| Crystal | Space group | System | Method | Lowest optical-branch frequency at the BZ center (negative for an imaginary mode) [cm^-1] |
|---|---|---|---|---|
| BaMgIn2 | Fm-3m | - | SOGGA11 | 52.32 |
| Cd₄Hg₂S₃TeSe₂ | Cm, #8 | - | SevenNet-0 (machine-learned potential) | 24.38 |
| CuBiO₄ | I-4, #82 | - | DFT-PBEsol | 137.8 |
| Be3ZnSeTe3 | Pm | +2% biaxial strain in the (100) plane | DFT-PBEsol | 54.65 |